Computed values

| Crystal | Space group | Functional | Result |
|---|---|---|---|
| FrAgPS<sub>3</sub> | C2/m, #12 | r2SCAN+rVV10 | mean Fr Bader volume 40.7 Å³; mean Ag Bader volume 27.9 Å³; mean P Bader volume 10.8 Å³; mean S Bader volume 30.8 Å³ |
| Y<sub>2</sub>Pt<sub>4</sub>Al<sub>3</sub> | Cmce, #64 | r2SCAN meta-GGA | mean Y Bader volume 14.4 Å³; mean Pt Bader volume 27.8 Å³; mean Al Bader volume 6.6 Å³ |
| La4GaBiN | Cmcm | r2SCAN+rVV10 | mean La Bader volume 25.8 Å³; mean Ga Bader volume 40.6 Å³; mean Bi Bader volume 46.5 Å³; mean N Bader volume 15.3 Å³ |
| Rb2GeSe3 | C2/m | r2SCAN+rVV10 | mean Rb Bader volume 29.7 Å³; mean Ge Bader volume 16.0 Å³; mean Se Bader volume 42.0 Å³ |
| Ru(CO)<sub>3</sub>(BF<sub>4</sub>)<sub>2</sub>·3H<sub>2</sub>O | R-3, #148 | r2SCAN+rVV10 | mean Ru Bader volume 12.3 Å³; mean H Bader volume 1.6 Å³; mean B Bader volume 1.0 Å³; mean C Bader volume 8.6 Å³; mean O Bader volume 16.6 Å³; mean F Bader volume 14.6 Å³ |
| La<sub>2</sub>Rh<sub>3</sub>Al<sub>9</sub> | C2/c, #15 | r2SCAN meta-GGA | mean La Bader volume 21.3 Å³; mean Rh Bader volume 32.3 Å³; mean Al Bader volume 11.8 Å³ |
| KSb(CO<sub>3</sub>)<sub>2</sub> | C2/c, #15 | r2SCAN meta-GGA | mean K Bader volume 20.7 Å³; mean Sb Bader volume 19.4 Å³; mean C Bader volume 3.3 Å³; mean O Bader volume 16.3 Å³ |
| LaFe<sub>2</sub>C<sub>2</sub> | Fddd, #70 | r2SCAN meta-GGA | mean La Bader volume 18.7 Å³; mean Fe Bader volume 9.8 Å³; mean C Bader volume 11.1 Å³ |
| C<sub>14</sub>H<sub>16</sub>Cl<sub>2</sub>N<sub>4</sub>O<sub>4</sub> | C2/c, #15 | r2SCAN+rVV10 | mean C Bader volume 8.7 Å³; mean H Bader volume 4.9 Å³; mean O Bader volume 15.1 Å³; mean N Bader volume 13.7 Å³; mean Cl Bader volume 35.7 Å³ |
| Li<sub>3</sub>Sr<sub>2</sub>NbN<sub>4</sub> | Pnnm, #58 | r2SCAN meta-GGA | mean Li Bader volume 3.2 Å³; mean Sr Bader volume 17.6 Å³; mean Nb Bader volume 12.2 Å³; mean N Bader volume 19.7 Å³ |
| Hf4NiSi | I422 | r2SCAN meta-GGA | mean Hf Bader volume 17.7 Å³; mean Ni Bader volume 17.8 Å³; mean Si Bader volume 20.9 Å³ |
| K<sub>8</sub>HI<sub>4</sub>Cl<sub>3</sub> | R-3m, #166 | r2SCAN+rVV10 | mean K Bader volume 22.8 Å³; mean H Bader volume 29.2 Å³; mean I Bader volume 58.4 Å³; mean Cl Bader volume 40.9 Å³ |
| Ni<sub>9</sub>GaSb<sub>2</sub> | P4/mmm, #123 | r2SCAN meta-GGA | mean Ni Bader volume 11.3 Å³; mean Ga Bader volume 11.3 Å³; mean Sb Bader volume 15.9 Å³ |
| Ba2PtAgN | P4/mmm | r2SCAN+rVV10 | mean Ba Bader volume 26.5 Å³; mean Pt Bader volume 27.6 Å³; mean Ag Bader volume 33.4 Å³; mean N Bader volume 12.5 Å³ |
| PdAu<sub>2</sub>Al<sub>2</sub> | Cmc2<sub>1</sub>, #36 | r2SCAN meta-GGA | mean Pd Bader volume 19.6 Å³; mean Au Bader volume 23.3 Å³; mean Al Bader volume 7.0 Å³ |
| Ti<sub>3</sub>Co<sub>2</sub>Ir | P4/mmm, #123 | r2SCAN meta-GGA | mean Ti Bader volume 9.6 Å³; mean Co Bader volume 16.6 Å³; mean Ir Bader volume 21.3 Å³ |
| TlF3 | Pnma | r2SCAN meta-GGA | mean Tl Bader volume 13.4 Å³; mean F Bader volume 12.2 Å³ |
| Na<sub>5</sub>CeO<sub>5</sub> | C2/m, #12 | r2SCAN meta-GGA | mean Na Bader volume 9.0 Å³; mean Ce Bader volume 15.7 Å³; mean O Bader volume 19.0 Å³ |
| Mg<sub>2</sub>Pd<sub>4</sub>Sn<sub>3</sub> | C2/m, #12 | r2SCAN meta-GGA | mean Mg Bader volume 5.9 Å³; mean Pd Bader volume 22.1 Å³; mean Sn Bader volume 21.8 Å³ |
| MgInSn<sub>2</sub> | Cmcm, #63 | r2SCAN meta-GGA | mean Mg Bader volume 7.8 Å³; mean In Bader volume 30.4 Å³; mean Sn Bader volume 34.1 Å³ |
| gamma-SnF2 | P41212 | r2SCAN meta-GGA | mean Sn Bader volume 23.7 Å³; mean F Bader volume 15.6 Å³ |
| Sc<sub>4</sub>NBrCl<sub>4</sub> | C2/m, #12 | r2SCAN meta-GGA | mean Sc Bader volume 11.1 Å³; mean N Bader volume 16.0 Å³; mean Br Bader volume 31.3 Å³; mean Cl Bader volume 27.1 Å³ |
| TiNbPd<sub>2</sub> | P4/mmm, #123 | r2SCAN meta-GGA | mean Ti Bader volume 10.6 Å³; mean Nb Bader volume 14.7 Å³; mean Pd Bader volume 18.8 Å³ |
| MnNi<sub>2</sub>Pd<sub>9</sub> | P4/mmm, #123 | r2SCAN meta-GGA | mean Mn Bader volume 10.7 Å³; mean Ni Bader volume 11.2 Å³; mean Pd Bader volume 15.4 Å³ |